First-principles data

Ag₂La₅ (C2/c) was studied in r²SCAN, where its field gradient Vzz (Ag) equals -4.29 ×10²¹ V/m² and its field gradient's asymmetry (Ag) equals 0.51.